DFT results

CsCu2TaS4 (cesium copper tantalum sulfide) (space group Ama2) by r2SCAN+rVV10 => shear modulus 11 GPa, Young's modulus 30 GPa
Y3Pt5Se (yttrium platinum selenide) (space group P4/nmm) by r2SCAN meta-GGA => bulk modulus 122 GPa
NaAgBeSiS4 (space group Pc) by HSE06 hybrid DFT => theoretical band gap 4.04 eV
GaGe11F24 (space group P1) by r2SCAN+D4 => density 3.84 g/cm³, energy above competing phases 63 meV/atom
ScTa27As18S18 (space group Cm) by r2SCAN meta-GGA => magnetic moment 0.00 μB/atom
Y7TiGeW7O32 (space group P1) by r2SCAN+U => density 7.10 g/cm³, energy above competing phases 97 meV/atom
Co6NbTe3 (space group P21/m) by r2SCAN meta-GGA => volume 18.3 Å³/atom
Li16Ca6Pd7 intermetallic (space group Fm-3m) by r2SCAN meta-GGA => formation energy -0.32 eV/atom
RaBa3SrO(O2)4 (space group I4mm) by r2SCAN meta-GGA => volume 17.1 Å³/atom
BiAl2S4 (space group P4/nnc), (110) surface by r2SCAN meta-GGA => surface energy 0.35 J/m2
Sr6O5Cl2 (space group R-3m) by r2SCAN+rVV10 => formation energy -2.92 eV/atom
BaLaH2OI (space group P4/nmm) by HSE06 hybrid DFT => theoretical least direct gap 4.55 eV, theoretical band gap with spin-orbit coupling 3.92 eV